Calculated properties

Q: What does DFT (r2SCAN) give for the point defect Ga_B (6-fold site) in hexagonal B₈Nb₇Ru₆ in P6/m (1/16 substitution)?
A: The lattice parameter a is 9.519 angstrom, the c-axis length is 3.198 angstrom, the average distance from the dopant site to its 6 nearest neighbors is 2.424 angstrom and the ΔV_atom/V_atom is 2.178 %.

Task: estimate the DFT (r2SCAN) result for Ag2Al5 in I4/mmm.
Answer: lattice parameter a 2.857 angstrom and c-axis length 27.85 angstrom